According to r²SCAN, TiN in #225 (uniaxial tension along [100] superimposed on a constant hydrostatic tensile stress of 2 GPa, other stress components relaxed, stress and strain relative to the hydrostatic state) has a d(Ti–N) of the most stretched bond at tensile strain ε = 0% of 2.121 Å, a d(Ti–N) of the most stretched bond at tensile strain ε = 1% of 2.142 Å, a d(Ti–N) of the most stretched bond at tensile strain ε = 2.5% of 2.174 Å, a d(Ti–N) of the most stretched bond at tensile strain ε = 5% of 2.227 Å and a d(Ti–N) of the most stretched bond at tensile strain ε = 7.5% of 2.280 Å.